DFT results

At the HSE06@PBE level, Sn2GeSi3N8 (Pm) shows a calculated bandgap energy of 3.4 eV.
At the GFN1-xTB (tight binding) level, GeSi7 (Pm) (+2.4% uniaxial strain along [001], other dimensions held) shows a lowest Γ-point phonon frequency excluding acoustic modes (imaginary reported as negative) of 76.99 cm^-1.